Simulation summary

Within rev-vdW-DF2, WC₂SiO₈ (No. 143) is found to have a volume per atom of 18.3 Å^3/atom.